At the HSE06 level, Rh on In's site in bixbyite In2O3 in Ia-3 (charge +1, spin 1/2, on the In site with 6 O at a mean 2.18 Å, about Ci symmetry, nucleus: In with 6 O at 2.13 to 2.27 Å, 3.34 Å from the atom with the most spin, mean of 2 alike) (remark: the isotropic part lacks core polarization) shows an isotropic ¹¹⁵In hyperfine coupling a of -13.9 MHz and an axial ¹¹⁵In hyperfine coupling b (A∥ = a + 2b) of 0.43 MHz.
According to DD-PBE0 on HSE06 geometries, substitutional silicon on the indium site complexed with antisite phosphorus on the indium sublattice in zinc-blende indium phosphide (charge +2, spin 1/2, about Cs symmetry, nucleus: In with 4 P at 2.54 to 2.62 Å, 2.62 Å from the atom with the most spin, mean of 2 alike) (remark: the isotropic part lacks core polarization) has an isotropic ¹¹⁵In hyperfine coupling a of -43.4 MHz and an axial ¹¹⁵In hyperfine coupling b (A∥ = a + 2b) of 1.18 MHz.
At the r2SCAN on HSE06 geometries level, Ir on Ga's site in InGaZnO4 in P2/m (Ga and Zn ordered in rows, charge 0, spin 1, about Cs symmetry, nucleus: In with 6 O at 2.15 to 2.23 Å, 3.65 Å from the atom with the most spin, mean of 2 alike) (remark: the isotropic part lacks core polarization) shows an isotropic ¹¹⁵In hyperfine coupling a of 3.47 MHz and an axial ¹¹⁵In hyperfine coupling b (A∥ = a + 2b) of 0.56 MHz.
According to HSE06, substitutional indium complexed with substitutional gold in diamond cubic silicon (charge -1, spin 1/2, about Cs symmetry, nucleus: In with 3 Si at 2.53 to 2.54 Å and 1 Au at 2.74 Å, part of the defect, 3.84 Å from the atom with the most spin) (remark: the isotropic part lacks core polarization) has an isotropic ¹¹⁵In hyperfine coupling a of -53.3 MHz and an axial ¹¹⁵In hyperfine coupling b (A∥ = a + 2b) of 5.23 MHz.